Computed values

Q: What does r2SCAN on HSE06 geometries give for a Ga vacancy paired with interstitial H (V<sub>Ga</sub>–H<sub>i</sub>) in beta-Ga<sub>2</sub>O<sub>3</sub> (C2/m) (charge -1, spin 1/2, on the Ga site with 4 O at a mean 1.84 Å, about Cs symmetry, nucleus: Ga with 6 O at 1.92 to 2.09 Å, 1.98 Å from the atom with the most spin, mean of 2 alike) (remark: the isotropic part lacks core polarization; in a test radical the isotropic part was over 25% off the all-electron value)?
A: The ⁶⁹Ga isotropic hyperfine coupling is -89.8 MHz and the axial hyperfine coupling constant b of ⁶⁹Ga (with A∥ = a + 2b) is -0.83 MHz.

Task: estimate the HSE06 hybrid DFT result for a Ge-on-N substitution (GeN) in α-GaN (charge +1, spin 1, about C3v symmetry, nucleus: Ga with 4 N at 1.96 Å, 3.31 Å from the atom with the most spin) (remark: the isotropic part lacks core polarization).
Answer: ⁶⁹Ga isotropic hyperfine coupling -11.2 MHz and axial hyperfine coupling constant b of ⁶⁹Ga (with A∥ = a + 2b) -0.18 MHz

Q: What does DD-PBE0 on HSE06 geometries give for an indium–oxygen divacancy (VIn–VO) in InGaZnO<sub>4</sub> (P2/m) (Ga and Zn ordered in rows, charge 0, spin 1/2, on the In site with 6 O at a mean 2.19 Å and the O site with 3 In and 1 Zn at a mean 2.12 Å, about Cs symmetry, nucleus: Ga with 5 O at 1.87 to 2.16 Å, 3.71 Å from the atom with the most spin, mean of 2 alike) (remark: the isotropic part lacks core polarization)?
A: The ⁶⁹Ga isotropic hyperfine coupling is -2.88 MHz and the axial hyperfine coupling constant b of ⁶⁹Ga (with A∥ = a + 2b) is 0.38 MHz.